DFT results

GeLiNaO6Te (space group R3) by DFT-r2SCAN => mean electron mass 0.50 m_e
C12H12N2Te2 (space group P-1), under 8 GPa by HISS => mean electron mass 0.61 m_e
Al2AsBiH2Rb2 (space group Pm), [010] axis strained by -2.4%, remaining dimensions unchanged by DFT-r2SCAN => mean electron mass 0.16 m_e
AlInO6W (space group P-31c) by r²SCAN+rVV10 => mean electron mass 1.05 m_e
Cd2Pb2S3Te (space group P4mm) by DFT-r2SCAN (remark: doubtful: the gap is so narrow that the bands may be inverted) => mean electron mass 0.60 m_e
As2Na6O12SbTl3 (space group I222) by DFT-PBEsol => mean electron mass 1.50 m_e
chalcopyrite CuAlSe2 (space group I-42d), -1.5% biaxial strain in the (100) plane by GLLB-SC => mean electron mass 0.16 m_e
Cs4Pd2SeTe3 (space group Cmc21), Cm-type order, 50% pairs of dissimilar atoms by optB88-vdW => mean electron mass 0.60 m_e
C16H12S2 (space group P21) by rVV10 (remark: doubtful) => mean electron mass 7.21 m_e
Cs2SnClBr5 (space group I4mm) by LAK => mean electron mass 0.43 m_e
CH4 (space group I-43m), at 1.5 GPa by DFT-r2SCAN => mean electron mass 0.62 m_e
Pb2SrCaTe4 (space group P2/m) by DFT-PBEsol => mean electron mass 0.19 m_e
As2O2S (space group C2), ε_biax = +1.5% in the (001) plane by LMBJ => mean electron mass 1.06 m_e
O8Si2SnZr (space group I-4), ε_biax = -1.5% in the (001) plane by DFT-r2SCAN => mean electron mass 0.52 m_e
Bi2CdS4 (space group R-3m), [1-100] axis strained by +1.5%, remaining dimensions unchanged by r²SCAN+D3(BJ) => mean electron mass 0.25 m_e
HgMg4S2Te3 (space group R3m) by DFT-r2SCAN => mean electron mass 0.16 m_e